First-principles data

## oxygen vacancy with incorporated sulfur near the interface between amorphous Al2O3 and the amorphous InGa3Zn2O8 beneath it, distance from interface 1 into the amorphous InGa3Zn2O8: 0.3 Å
HISS results
remark: one site in one model; a metastable level in HSE06; the glass itself may hold the carrier; includes a wider rearrangement of the stack; an unsure charge correction; the same calculation in HSE06 missed its lab check
defect level (+4/+3) above EV of a-InGa3Zn2O8: 3.73 eV

## oxygen vacancy with incorporated nitrogen near the interface between amorphous HfO2 and the amorphous InGa3Zn2O8 beneath it, distance from interface 1 into the amorphous HfO2: 2.0 Å
DFT-HSE06 results
remark: one site in one model; a metastable level; includes a wider rearrangement of the stack; this method missed its lab check
defect level (+2/+1) above EV of a-InGa3Zn2O8: 2.17 eV